Simulation summary

low-density a-InGaZnO<sub>4</sub> model with ρ = 4.75 g·cm⁻³, O atom (of a hydroxyl; neighbours Zn at 2.08 Å (which has 4 O), Zn at 2.13 Å (4 O), In at 2.17 Å (5 O); H at 0.971 Å; 0.97 Å from the defect) at interstitial H (charge -1; as a hydroxyl; nearest metals Zn at 2.5 Å, In at 2.6 Å, Zn at 2.6 Å, In at 3.0 Å and Zn at 3.0 Å) / HSE06 on r2SCAN geometries (remark: such values missed their lab check; a learned potential made the glass; it may ionize in a larger cell; metals trap two of the electrons, and in HSE06 such forms are almost never as stable as charge +1) / C_Q (e²qQ/h) of ¹⁷O -6.26 MHz / EFG asymmetry parameter η 0.59